Task: estimate the LDA against the same mixture relaxed again result for titanium diphosphide [Pnma] (compare: mixture).
Answer: LDA decomposition energy (compound minus competing-phase mixture) -115 meV/atom